First-principles data

compound	symmetry	system	theory	remark	result	expt.
Zr2TiPt9	P-3m1	-	r2SCAN meta-GGA	-	formation energy per atom -1.04 eV per atom	-
(110) Mn2GaGe surface	I4mm	3.8 Å film	HSE06 hybrid DFT	doubtful: it includes the strain energy of another functional's geometry	E_surf 0.95 J/m²	-
CaMg8Y3	P3m1	neutral C interstitial (C_i), 36-atom cell	r2SCAN+rVV10	-	electronic density of states near the Fermi level (within about 0.4 eV) 0.770 states/eV per atom	-
TiNb2Ga4	I4/mmm	neutral Ti vacancy, 28-atom cell, from the pure elements	MACE-MPA-0 (machine-learned potential)	-	E_f 1.29 eV	-
RhPt2CuAl8	P422	Pt-site Ag (Ag_Pt) (next to 8 Al and 2 Cu), 1 in 4	BEEF-vdW	doubtful: it includes the strain energy of another functional's geometry	substitution energy 2.48 eV	-
MgGa2Te4	I-42m	(101) surface, 16.1 Å film	r2SCAN meta-GGA	-	E_surf 0.32 J/m²	-
Na2US3	C2/m	-	rVV10	-	largest local spin magnetic moment μ_spin 1.816 μB	-
ScHfP2	R-3m	(10-10) surface, 5.3 Å film	r2SCAN meta-GGA	-	workfunction 4.21 eV	-
WO3	P4/nmm	W-site Si (Si_W), 1 in 8	sX-LDA	doubtful	computed widest gap in the density of states around EF 1.065 eV	undoped WO3 (P21/c): band gap = 2.7 eV (indirect)
orthorhombic ZnSiN2	Pna21	-	HSE06 hybrid DFT	-	computed widest gap in the density of states around EF 4.817 eV; computed electronic gap between occupied and empty levels 4.817 eV	-
Na4Se3S	P3m1	-	SevenNet-0 (machine-learned potential)	-	aggregate shear-wave velocity VS 1.680 km/s; Debye temperature (elastic) 191.1 K	-
(11-20) KCaSbI6 surface	P312	15.7 Å film	DFT (PBEsol)	-	VBM depth below vacuum 6.21 eV	-